According to r2SCAN+rVV10, Cs2HgO2 in I4/mmm has a bulk elastic modulus of 28 GPa.
At the r²SCAN level, Cu4AgAl3 in Pmma shows a bulk elastic modulus of 135 GPa.